| compound | symmetry | method | R(450 nm) [%] | R(550 nm) [%] | R(633 nm) [%] | R(650 nm) [%] |
|---|---|---|---|---|---|---|
| La$_5$Sc$_2$Mg | I4mm | r²SCAN | 69 | 69 | 71 | 71 |